{"compound": "Mn2Ag3", "space_group": "I4/mmm", "method": "MACE-MPA-0 (machine-learned potential)", "remark": "not the ground state", "min. optical phonon freq. at Γ (imag. as negative) [cm⁻¹]": 96.26}
{"compound": "Zr₃SiAs", "space_group": "No. 63", "method": "HISS", "near-Fermi-level density of states (DOS, window half-width ≈ 0.2 eV) [states/eV per atom]": 0.454}
{"compound": "Co₂FeB", "space_group": "No. 62", "method": "DFT (r2SCAN)", "cell parameter a [angstrom]": 5.263, "b-axis length [angstrom]": 6.516, "unit cell dimension c [angstrom]": 4.441, "calculated density [g/cm^3]": 8.048, "mean nearest-neighbour (NN) spacing [angstrom]": 2.055, "shortest center-to-vertex distance in the Fe coordination polyhedron [angstrom]": 2.140}
{"compound": "AlCr₇", "space_group": "No. 139", "method": "DFT-PBEsol", "near-Fermi-level density of states (DOS, window half-width ≈ 0.2 eV) [states/eV per atom]": 0.760, "VRH shear modulus G [GPa]": 116.1, "aggregate Young's modulus Y (VRH) [GPa]": 301.6, "elastic modulus C11 [GPa]": 405.7, "elastic modulus C12 [GPa]": 177.8, "elastic modulus C13 [GPa]": 173.4}
{"compound": "Ir₂Ti", "space_group": "No. 63", "method": "MS1", "near-Fermi-level density of states (DOS, window half-width ≈ 0.2 eV) [states/eV per atom]": 0.963}
{"compound": "SnCa₃F₂", "space_group": "No. 63", "system": "at p = 0.5 GPa", "method": "DFT (r2SCAN)", "remark": "doubtful", "electron effective mass [mₑ]": 0.65}
{"compound": "Mn₂Cr₄CAs", "space_group": "No. 164", "method": "hybrid DFT (HSE06)", "volume [Å3/atom]": 11.1}
{"compound": "MnCoCl3I", "space_group": "P1", "method": "PET-OMat-S (machine-learned potential)", "remark": "not the ground state", "min. optical phonon freq. at Γ (imag. as negative) [cm⁻¹]": 33.11}
{"compound": "β-CuPd", "method": "AM05", "near-Fermi-level density of states (DOS, window half-width ≈ 0.2 eV) [states/eV per atom]": 0.983, "⟨v_F⟩ [10⁵ m/s]": 3.144, "VRH shear modulus G [GPa]": 56.00, "aggregate Young's modulus Y (VRH) [GPa]": 152.9, "elastic modulus C11 [GPa]": 213.4, "elastic modulus C12 [GPa]": 176.9}
{"compound": "Ge₄SnSTe₄", "space_group": "No. 166", "system": "at p = 0.5 GPa", "method": "optB88-vdW", "remark": "doubtful: so small a gap may close between the k-points", "computed band gap [eV]": 0.04}
{"compound": "CBr₄ (carbon tetrabromide)", "space_group": "No. 121", "system": "at p = 2 GPa", "method": "SCAN+rVV10", "electron effective mass [mₑ]": 0.94}
{"compound": "Al₂LuLaO₆", "space_group": "No. 123", "system": "at p = 3 GPa", "method": "SCAN0", "computed band gap [eV]": 5.77}
{"compound": "CsTiSe2", "space_group": "C2/c", "system": "-2% biaxial strain in the (100) plane", "method": "LAK", "maximum site-projected spin moment [μB]": 0.884}
{"compound": "C6H9AlF3NO", "space_group": "P21/c", "method": "r2SCAN+D3(BJ)", "VRH shear modulus G [GPa]": 6.68, "aggregate Young's modulus Y (VRH) [GPa]": 17.15, "isotropic Poisson ratio (VRH)": 0.284}
{"compound": "CaB2S4", "space_group": "Cccm", "method": "MS-PBEl", "electron effective mass [mₑ]": 0.65}
{"compound": "PbB₂S₄", "space_group": "No. 97", "system": "lattice fixed to that of PbB₂Se₄", "method": "DFT-PBEsol", "harmonic average of the effective mass of holes over crystal directions [mₑ]": 0.529, "elastic modulus C11 [GPa]": 38.15, "elastic modulus C12 [GPa]": 19.10, "elastic modulus C13 [GPa]": 0.60, "elastic modulus C33 [GPa]": 151.4}